First-principles data

| compound | space group | expt. | theory | formation energy [eV per atom] |
|---|---|---|---|---|
| LiAgIn₂Te₄ | I4̄2m | - | DFT-r2SCAN | -0.6 |
| LiBeB₃N₄ | R3m | - | r2SCANh | -1.2 |
| VW2Be3 | P63/mmc | - | DFT-r2SCAN | 0.0 |
| K₂Mn₇S₈ | C2 | - | DFT-r2SCAN | -1.2 |
| yttrium oxyhydroxide | P2₁/m | - | PBE0 | -2.8 |
| RbRu₃O₆ | Cmcm | - | r2SCAN+rVV10 | -1.2 |
| inverse spinel nickel ferrite | Imma | NiFe2O4 (cubic, Fd-3m): formation enthalpy = -1077 kJ/mol | DFT-PBE | -1.1 |
| La₃Pt₄Zn₄ | Immm | - | DFT-PBE | -0.9 |
| BaZn₂Sb₂ | I4/mmm | - | DFT-r2SCAN | -0.6 |
| delta-triphosphorus pentanitride | - | P3N5 (phase not stated): formation enthalpy = -71.4 kcal/mol, or -0.387 eV/atom (298 K) | DFT-r2SCAN | -0.1 |
| HfClF₃ | P2₁/c | - | r2SCAN+rVV10 | -3.5 |
| NaFeS2 | I222 | - | DFT-r2SCAN | -0.9 |
| Lu₃Hf₄Nb₃O₂₀ | P1̄ | - | r2SCANh | -3.6 |
| bismuth copper oxytelluride | P4/nmm | - | DFT-r2SCAN | -0.6 |
| Hg₂InGa₃Te₈ | P4̄ | - | r2SCAN+rVV10 | -0.4 |
| OsB₃ | P6̄m2 | - | DFT-r2SCAN | -0.1 |
| LiAgPdI6 | R-3 | - | r2SCAN+rVV10 | -0.4 |
| LiMn₂O₂(AsO₄) | P1̄ | - | r2SCAN+U | -1.9 |
| La₃Co₂Si₂N₃ | I4/mmm | - | DFT-r2SCAN | -1.2 |
| Ba₂MgS₂F₂ | I4̄m2 | - | DFT-r2SCAN | -2.8 |
| delafossite copper scandium oxide | R3̄m | - | r2SCAN+rVV10 | -2.6 |
| NaCuPd₂O₄ | P4₂/mmc | - | DFT-r2SCAN | -0.9 |
| TiOsSi | P6̄2m | - | DFT-r2SCAN | -0.8 |
| UOs₃B₂ | P6/mmm | - | DFT-PBE | -0.3 |